Nb2O5 [I-4] / r2SCAN / calculated density 4.58 g/cc / energy relative to competing phases 6 meV/atom / atomisation energy per atom 6.75 eV atom⁻¹ [experiment: Nb2O5 (phase not stated): density 4.5 g/cm³, cohesive energy 6.85 eV per atom (atomization enthalpy at 298 K, from measured heats, thermochemical cycle)]